| crystal | space group | system | method | Ni²⁺ ³A_2 → ³T_2 transition energy [eV] | Ni²⁺ ³A_2 → ³T_1(F) transition energy [eV] | Ni²⁺ ³A_2 → ³T_1(P) transition energy [eV] |
|---|---|---|---|---|---|---|
| MgCrO$_4$ | C2/m, no. 12 | - | NEVPT2 | 1.07 | 1.81 | 3.42 |
| ilmenite-type ZnGeO3 | R-3 | ion: Ni2+, site: Zn | NEVPT2 | 0.92 | 1.57 | 3.20 |
| ZnTa$_2$O$_6$ | P-31m, no. 162 | - | NEVPT2 | 0.68 | 1.17 | 2.91 |
| Mg$_2$PdO$_4$ | Imma, no. 74 | - | NEVPT2 | 1.21 | 2.06 | 3.64 |
| Zn$_5$Ti$_4$Ta$_2$O$_{18}$ | R-3, no. 148 | ion: Ni2+, site: Zn | NEVPT2 | 0.95 | 1.61 | 3.23 |
| MgPdTeO$_6$ | Pnc2, no. 30 | - | NEVPT2 | 1.16 | 1.96 | 3.54 |
| Ra$_2$ZnTeO$_6$ | R-3m, no. 166 | - | NEVPT2 | 0.94 | 1.60 | 3.21 |
| CdZrO$_3$ | R-3, no. 148 | - | NEVPT2 | 0.71 | 1.24 | 2.94 |
| brannerite-type ZnV$_2$O$_6$ | - | - | NEVPT2 | 0.97 | 1.68 | 3.31 |
| Zn$_{28}$PdO$_{30}$ | Cm, no. 8 | - | NEVPT2 | 0.87 | 1.55 | 3.18 |
| CdSO₄ | Cmcm | - | NEVPT2 | 0.69 | 1.21 | 2.95 |
| Zn$_2$Ti$_5$O$_{12}$ | P6$_3$mc, no. 186 | - | NEVPT2 | 0.79 | 1.36 | 3.04 |
| HP-clinoenstatite MgSiO$_3$ | - | - | NEVPT2 | 1.07 | 1.82 | 3.41 |
| ilmenite-type ZnTiO$_3$ | - | - | NEVPT2 | 0.97 | 1.65 | 3.27 |